First-principles data

Task: estimate the DFT (r2SCAN) result for AsRhS (P2_13, #198).
Answer: frequency ω of the strongest infrared-active mode 275 cm^-1, band strength A of the most intense IR absorption 305 km/mol, sum of infrared (IR) band intensities 631 km/mol and maximum polar-mode LO frequency ωLO 384 cm^-1

Task: estimate the r²SCAN + spin-orbit coupling result for CuAl2AsSe2 (I-4m2) (remark: The undoped crystal's own electrons and holes change the coefficient by 10 μV/K or more up to 10¹⁸ per cm³ at 900 K, and the second set's often at heavier doping and lower temperature too. Those values hang on the gap, and on giving electrons and holes the same relaxation time. r2SCAN usually makes a gap too narrow. HSE06 gives these bands a gap of 1.77 eV).
Answer: intrinsic electrical conductivity divided by the relaxation time at 600 K 9.9e-05 ×10¹⁸ per Ω m s and intrinsic electrical conductivity divided by the relaxation time at 900 K 0.0075 ×10¹⁸ per Ω m s

Task: estimate the DFT (r2SCAN) result for CoO2Se2Sr2Zn (P3m1, #156).
Answer: vibrational Helmholtz energy A_vib at 50 K 38 meV/atom, vibrational Helmholtz energy A_vib at 100 K 34 meV/atom, vibrational Helmholtz energy A_vib at 200 K 16 meV/atom, vibrational Helmholtz energy A_vib at 298 K -12 meV/atom, vibrational Helmholtz energy A_vib at 600 K -139 meV/atom and vibrational Helmholtz energy A_vib at 1000 K -366 meV/atom

Task: estimate the DFT (r2SCAN) result for the strontium calcium tin oxide SrCaSn2O6 (Pmc2_1, #26).
Answer: spontaneous polarisation 4.0 μC/cm2, upper bound on the polarization switching barrier 15.6 meV/atom, polar well depth ΔE per atom (upper bound) 15.6 meV/atom, upper bound on the ideal switching field 75.4 MV/cm and excess energy of the non-polar reference phase over the polar crystal 15.6 meV/atom

Q: What does r²SCAN+U give for CaNi4O8 (R-3m)?
A: The ∂Pa/∂T at constant strain at 300 K is 2.1 MPa/K, the compressive thermal stress along b per unit temperature rise in a fixed cell at 300 K is 2.1 MPa/K and the temperature derivative of thermal pressure in the c direction at 300 K is 1.5 MPa/K.

Task: estimate the DFT (r2SCAN) result for YAgMgF6 (P42nm) (remark: signs depend on the cell's orientation).
Answer: ionic Pockels tensor component r51^ion 0.71 pm/V, ionic Pockels tensor component r33^ion -0.80 pm/V and ionic Pockels tensor component r13^ion 0.59 pm/V

Q: What does r²SCAN+rVV10 and r²SCAN give for C4H4O4N2 (P21/c)?
A: The electron–LO-phonon coupling constant αe is 2.99, the electron polaron binding energy is 107 meV, the polaron effective mass m*p (electron) is 4.7 m₀, the Frohlich coupling strength for holes is 4.57, the binding energy of the hole polaron is 174 meV and the average longitudinal optical (LO) phonon energy is 34 meV.

Q: What does DFT (r2SCAN) give for the scandium tin sulfide Sc3SnS6 (R-3, #148) (at 300 kelvin)?
A: The phonon frequency at 50% of cumulative κ_lat (grain size 100 nm) is 54 cm^-1 and the phonon frequency at 90% of cumulative κ_lat (grain size 100 nm) is 185 cm^-1.